Simulation summary

orthorhombic VSi3 (Cmcm, No. 63); r²SCAN; magnetization M: 0.0 μB/atom